Computed values

A (100) film of TiAu (about 14 Å thick) was studied in PBEsol+DMFT, where its max. long-lived d moment (PM state) equals 0.653 Bohr magnetons, its instantaneous d-shell moment (maximum over sites) equals 1.777 Bohr magnetons and its quasiparticle mass renormalization equals 1.514.

Co4PdNi(11-20) surface (space group P3m1) (film thickness 3.8 Å) was studied in HSE06 hybrid DFT (remark: doubtful: it includes the strain energy of another functional's geometry), where its surface energy γ equals 1.66 J m-2.

Within r2SCAN meta-GGA, a neutral Rh vacancy in YRhGa (space group Pnma) (24-atom cell) is found to have an average nearest-neighbor outward relaxation at the defect site of 0.034 Å and a maximum host-atom displacement of 0.088 Å.

Within HISS, Sc incorporated on the U sublattice (ScU) in cubic Laves phase UAl2 (on 1 of 8 sublattice sites) (remark: doubtful: the cells may be in different spin or electronic states, so their differences needn't come from the stated change) is found to have a DOS within ~0.4 eV of EF of 0.463 states/eV per atom, a spin polarization ratio near the Fermi energy of 9.82 %, a net spin magnetisation per cell of 19.22 Bohr magnetons and a max. atomic spin moment ms of 2.664 Bohr magnetons.

Within DFT (PBEsol), Sr incorporated on the Ca sublattice (SrCa) in CaAg2Se2 (space group P-3m1) (on 1 of 6 sublattice sites) is found to have an energy of substitution of -0.08 eV.

Bi incorporated on the Mo sublattice (BiMo) (site 2 of 5) in Ta2WMo5N8 (space group P3m1) (x_Bi = 20%) was studied in r2SCAN meta-GGA, where its change in cell volume per atom equals 11.06 %.

Within PET-OMat-S (machine-learned potential), Ti3ZnAl (space group Cmcm) is found to have a lowest zone-centre optic mode frequency (negative when imaginary) of 119.4 1/cm.

A neutral Si-on-Ni antisite (4-fold site) in La2Ni3ZnSi4 (space group P-4m2) (30-atom cell, from the pure elements) was studied in MACE-MPA-0 (machine-learned potential), where its E_form equals 0.65 eV.